Calculated properties

Within HSE06, O on N's site next to a vacancy of N in wurtzite AlN (space group P63mc) (charge +1, spin 1/2, about Cs symmetry, nucleus: Al with 3 N at 1.85 to 1.86 Å and 1 O at 1.90 Å, 3.19 Å from the atom with the most spin) (remark: the isotropic part lacks core polarization) is found to have an aluminum-27 A-tensor principal value closest to zero of 10.1 MHz, a principal ²⁷Al hyperfine coupling of second-largest magnitude of 10.3 MHz and a principal ²⁷Al hyperfine coupling of largest magnitude of 14.2 MHz. A substitutional La impurity at the Al site in corundum (Al₂O₃) (charge +2, spin 1, about C1 symmetry, nucleus: Al with 5 O at 1.78 to 2.01 Å, 2.25 Å from the atom with the most spin, mean of 2 alike) was studied in HSE06 (remark: the isotropic part lacks core polarization), where its aluminum-27 A-tensor principal value closest to zero equals -9.66 MHz, its principal ²⁷Al hyperfine coupling of second-largest magnitude equals -9.98 MHz and its principal ²⁷Al hyperfine coupling of largest magnitude equals -10.4 MHz.